formula & space group & case & functional & remark & result \\
\hline
α-cristobalite SiO2(101) with 4.9 F per nm² & - & etch step (*O)SiF3 + CF4(g) → *OCF3 + SiF4(g) (CF4 breaking the last Si-O back bond; once the site has reacted with 2 HF), 1.63 nm² cell & r2SCAN+rVV10 & - & highest occupied level of the slab (before the step, relative to vacuum) -9.17 eV; lowest unoccupied level of the slab (before the step, relative to vacuum) -2.26 eV; change in the cell's outward dipole (at the transition state, from the surface before the step) 0.55 e Å \\
CHNH/Al$_3$Ta(110) (Al-terminated) & - & - & r2SCAN+rVV10//rev-vdW-DF2 & the same calculation in rev-vdW-DF2 missed its lab check & formation energy (against CH4(g), NH3(g) and H2(g)) 1.69 eV \\
N on O's site in amorphous InGaZnO4 of low density (5.24 g/cm³) & - & at an O site originally bonded to Zn at 2.00 Å, In at 2.04 Å, In at 2.05 Å & HSE06 (relaxed in HSE06) & a learned potential made the glass; not checked against measurements, and a related check on crystals missed; one site in one model & transition level below conduction band (+1/0) 0.58 eV; transition level below conduction band (0/-1) 0.86 eV; transition level above valence band (+1/-1) 1.76 eV; transition level above valence band (+1/0) 1.90 eV; transition level above valence band (0/-1) 1.62 eV \\
β-Si3N4(0001) with 6.0 Si-H and 6.0 NH per nm² & - & butanethiol adsorbed, 1.50 nm² cell & HSE06-D3(BJ)//r2SCAN+rVV10 & not checked against measurements & molecular adsorption energy (negative if bound) -0.67 eV \\
SnNbS$_2$ & P6$_3$/mmc & structure optimized with r2SCAN & PBEsol + Boltzmann transport with a constant mean free path & the same calculation in r2SCAN missed its lab check; the mean Hall coefficient's sign depends on the scattering that is assumed; so anisotropic that a polycrystal's value can lie far from the mean & ordinary weak-field Hall coefficient at 295 K (negative if electron-like) (field along a) 0.927 ×10⁻¹⁰ m³/C; ordinary weak-field Hall coefficient at 295 K (negative if electron-like) (field along c) 0.824 ×10⁻¹⁰ m³/C; ordinary weak-field Hall coefficient at 295 K (negative if electron-like) (averaged over directions) 0.892 ×10⁻¹⁰ m³/C \\
B guest atoms at the symmetric (11-23)[1-100] tilt boundary of hcp Ru & - & solute in interstitial positions, 1.21 per nm² of boundary area & r2SCAN meta-GGA & - & shortest B-Ru distance 2.14 Å; Bader charge of the B solute -0.18 e; expansion normal to the boundary, relative to the clean one 0.05 Å \\
NbN & Fm-3m & under (001)[110] shear, all other stress components relaxed & DFT (PBEsol) & the same calculation in r2SCAN missed its lab check; in r2SCAN the structure is unstable, or nearly so, even before it's strained; another distortion may set in much earlier; earlier instabilities weren't tested & ideal shear strength (first peak of the true stress) 30.0 GPa \\
fluorinated bixbyite In2O3(111), with 3.4 F per nm² & - & reaction In* + F* + H(Me2amd)(g) → In(Me2amd)* + HF(g) (Me2amd = N,N'-dimethylacetamidinate) at a top In atom (originally bonded to 3 O and 3 F), 1.78 nm² cell & HSE06-D3(BJ)//r2SCAN+rVV10 & not checked against measurements; a state may be metastable & reaction energy of the ligand's uptake -0.02 eV \\